We ran rigid-ion Morse (force field) on Ba2SrTi3O9 [Cm] (remark: doubtful) and found that its polycrystalline shear modulus in the Voigt-Reuss-Hill approximation is 89.28 GPa, its aggregate Young's modulus Y (VRH) is 226.8 GPa, its ν (Hill average) is 0.270, its longitudinal wave speed cL in a polycrystal is 7.040 km/s, its vt (polycrystal) is 3.950 km/s and its θD from elastic constants is 562.8 K.

When Mn2Ni3 [R-3m] is calculated with PET-OMat-S (machine-learned potential), the polycrystalline shear modulus in the Voigt-Reuss-Hill approximation is 103.0 GPa, the aggregate Young's modulus Y (VRH) is 261.9 GPa, the second-order elastic constant C11 is 359.8 GPa, the second-order elastic constant C12 is 134.7 GPa, the second-order elastic constant C13 is 86.69 GPa and the second-order elastic constant C33 is 382.5 GPa.